First-principles data

[harmonic transition-state theory on optB88-vdW//rev-vdW-DF2] WO₂Cl₂* dissociation into WOCl₂* and O* on the Si-terminated (112) surface of tetragonal WSi₂ with 18.5 preadsorbed W atoms per nm², 1.24 nm² surface supercell (remark: the same calculation in rev-vdW-DF2 missed its lab check on clean surfaces' barriers; the barrier may be too high, as the path starts above the reactants' lowest state; the surface itself rearranges; the layer is metastable; only an estimate, as no saddle converged; may be too fast, as any rise to the separated fragments isn't counted; further bonds break past the saddle): log10 of the reactive sticking probability at 300 °C = 0.0